Calculated properties

SrCaCuSb (space group I4̄m2) / LDA (VWN) (remark: doubtful: it includes the strain energy of another functional's geometry) / energy of mixing from Sr2CuSb and Ca2CuSb in the Fm-3m structure: 14.95 meV/atom